compound & symmetry & case & theory & remark & result \\
\hline
Au$_2$BiCa$_2$Sb & P$\bar{4}$m2 & - & HSEsol & - & average DOS within approximately ±0.4 eV of the Fermi level 0.050 states/eV per atom; maximum zone-centre vibrational frequency of the computational cell 206.9 cm^-1 \\
Al$_6$Ga$_3$Hf$_2$Zr & Fmmm & +1.6% biaxial strain in the (001) plane, other dimensions held & r²SCAN & - & average DOS within approximately ±0.4 eV of the Fermi level 0.289 states/eV per atom; strain energy 8.030 meV/atom; average of the two in-plane principal stresses (tension taken as positive) 4.476 GPa \\
FeIr$_3$ & P4/mmm & +2.4% biaxial strain in the (110) plane & DFT-LDA & - & average DOS within approximately ±0.4 eV of the Fermi level 1.133 states/eV per atom; largest local magnetic moment (spin contribution) 2.421 μB \\
SnPt2S2Te2Se2 & Cm & - & HSE06+D3(BJ) & doubtful: it relaxed to a cell whose proportions differ from the given one's by over 8% & average DOS within approximately ±0.4 eV of the Fermi level 0.145 states/eV per atom; ΔE$_{mix}$ vs. C2/m SnPt$_2$S$_2$Se$_4$ and C2/m SnPt$_2$S$_2$Te$_4$ 13.47 meV/atom \\
Cd3HgSn4S4 & Cm & +2% uniaxial strain along [001], other dimensions held & HSE & - & average DOS within approximately ±0.4 eV of the Fermi level 0.153 states/eV per atom; strain energy 1.123 meV/atom; uniaxial stress σ (positive in tension) 0.657 GPa \\
Ag$_3$Au & Fmmm & - & DFT-LDA & - & average DOS within approximately ±0.4 eV of the Fermi level 0.264 states/eV per atom \\
S$_{12}$Sc$_6$Te & R$\bar{3}$ & - & SOGGA & - & average DOS within approximately ±0.4 eV of the Fermi level 0.185 states/eV per atom \\
In4Bi3Se & I-42m & - & r2SCAN+SOC & - & average DOS within approximately ±0.4 eV of the Fermi level 0.286 states/eV per atom \\
Bi$_2$NiPd$_8$Pt & C2/m & at 6 GPa & r2SCAN+SOC & - & average DOS within approximately ±0.4 eV of the Fermi level 0.788 states/eV per atom \\
Si$_2$Ta$_2$TiZr & C2/m & - & r2SCAN+rVV10 & - & average DOS within approximately ±0.4 eV of the Fermi level 0.580 states/eV per atom; ΔE$_{mix}$ vs. I4/mmm TaTiSi and I4/mmm TaZrSi 3.742 meV/atom \\
AuPt$_3$Ru$_2$V$_2$ & Fmmm & - & DFT-LDA & - & average DOS within approximately ±0.4 eV of the Fermi level 1.024 states/eV per atom; spin polarization near E$_F$ 26.47 %; largest local magnetic moment (spin contribution) 0.574 μB \\
SSnTe$_7$Zr$_3$ & P3m1 & - & DFT-LDA & - & average DOS within approximately ±0.4 eV of the Fermi level 0.415 states/eV per atom \\